DFT results

orthorhombic Co₂Cu₂Al [No. 44], uniaxial [100] strain of -1% by PBEsol → lattice constant a 2.611 Å, lattice constant b 3.338 Å, lattice constant c 12.96 Å, density 7.995 g/cm³, mean distance to the nearest neighbour 2.459 Å, shortest distance from Co to its first shell of neighbours 2.421 Å
monoclinic Mg₂CdIn₂SiO₈ [No. 8] by r2SCAN → lattice constant a 17.34 Å, lattice constant b 3.289 Å, lattice constant c 5.918 Å, density 5.423 g/cm³, mean distance to the nearest neighbour 1.927 Å, β of the conventional cell 97.11 °
cubic Nb₃WC₄ [No. 221] by PBEsol → lattice constant a 4.418 Å, density 9.831 g/cm³, mean distance to the nearest neighbour 2.209 Å
rhombohedral Cd₅S₂SeTe₂ [No. 160], uniaxial [0001] strain of -2.25% by r2SCAN → lattice constant a 4.412 Å, lattice constant c 52.62 Å, density 5.393 g/cm³, mean distance to the nearest neighbour 2.617 Å, shortest distance from Cd to its first shell of neighbours 2.525 Å, longest distance from Cd to its first shell of neighbours 2.815 Å
RuPdZnPb [P4mm], -1.6% biaxial strain in the (001) plane by PBEsol → lattice constant a 3.174 Å, lattice constant c 6.294 Å, density 12.57 g/cm³, mean distance to the nearest neighbour 2.685 Å, shortest distance from Pd to its first shell of neighbours 2.668 Å, longest distance from Pd to its first shell of neighbours 3.443 Å
rhombohedral ScYAl₂O₆ [No. 155], at p = 4.5 GPa by PBEsol → lattice constant a 5.160 Å, lattice constant c 12.41 Å, density 4.939 g/cm³, mean distance to the nearest neighbour 1.918 Å, shortest distance from Al to its first shell of neighbours 1.854 Å, longest distance from Al to its first shell of neighbours 1.890 Å
Mo2SSe2Te [P3m1], P3m1 order with 8% unlike pairs by rev-vdW-DF2 → lattice constant a 3.326 Å, lattice constant c 13.11 Å, density 6.733 g/cm³, mean distance to the nearest neighbour 2.535 Å
InCu3O2 [R-3m], +3.6% biaxial strain in the (0001) plane by PBEsol → lattice constant a 5.941 Å, lattice constant c 9.263 Å, density 5.938 g/cm³, mean distance to the nearest neighbour 1.932 Å, shortest distance from In to its first shell of neighbours 2.461 Å, longest distance from In to its first shell of neighbours 2.461 Å